DFT results

Formula & Case & Method & Remark & Quadrupole coupling C_Q of ¹⁷O [MHz] \\
\hline
InGaZnO$_{4}$ in the amorphous phase & O atom (bonded to 1 In, 2 Ga and 1 Zn; 3.89 Å from the defect) at interstitial H (charge -1; as a hydroxyl; nearest metals Zn at 2.4 Å, Zn at 2.4 Å, Zn at 2.5 Å, In at 2.7 Å and Ga at 2.8 Å) & HSE06 on r²SCAN geometries & such values missed their lab check; a learned potential made the glass; metals trap two of the electrons, and in HSE06 such forms are almost never as stable as charge +1; includes a lasting rearrangement of the glass & 3.46 \\